Simulation summary

At the hybrid DFT (HSE06) level, zircon-type lutetium orthovanadate (space group I41/amd) (+2% [110] uniaxial strain) shows a calculated electronic band gap of 4.5 eV. Experimentally, unstrained LuVO4 (I41/amd) has a band gap of 3.8 eV (single crystal). According to DFT (LDA), MgGa2S3Se (space group P1) (on the lattice of CdGa2S3Se) has a calculated electronic band gap of 2.4 eV.